First-principles data

Mg4STe3 (Cm) by DFT (PBEsol) -> bulk modulus B0 40 GPa
cubic SnTe, uniaxial [001] strain of -0.75% by DFT (PBEsol) -> total energy per atom referenced to zero strain 0.781 meV per atom, uniaxial stress (tension positive) -1.094 GPa
LaPdGa2Si (I4mm) by DFT (PBEsol) -> lowest zone-center optical phonon frequency (negative if imaginary) 98.59 cm-1
cubic La₃ScO (No. 221) by SevenNet-l3i5 (machine-learned potential) -> VRH shear modulus G 19.20 GPa, VRH Young's modulus 52.18 GPa, c11 93.80 GPa, c12 45.48 GPa, c44 16.46 GPa, Poisson's ratio νH in the Hill approximation 0.359
orthorhombic Na₂HgBr₄ (No. 65) by AM05 -> average electronic part of the relative permittivity 3.554, static refractive index n(0) averaged over directions 1.885
tetragonal RbZnP (No. 129) by mBJ (remark: doubtful) -> direction-averaged hole mass mh (harmonic mean) 0.643 m₀
AlAuOSe (Cmme) by r2SCAN meta-GGA -> density of states within about 0.2 eV of the Fermi energy 0.111 states/eV per atom
monoclinic Ta₂WN₃ (No. 8) by r²SCAN+SOC -> average volume per atom 10.6 Å^3/atom